adsorbed-state dissociation Ti(CH₃CH(CH₃)O)* → Ti* + CH₃CH(CH₃)O* on Ti₅Si₃(0001) terminated by both Si and Ti
functional: rev-vdW-DF2
remark: the program warned about an electronic state
Ti-O distance in the transition state (breaking bond): 3.36 Å
magnitude of the transition state's imaginary frequency (rigid slab): 52 cm-1
net Bader charge on the adsorbate in the transition state: 0.29 e
zero-point correction to the forward barrier: -0.02 eV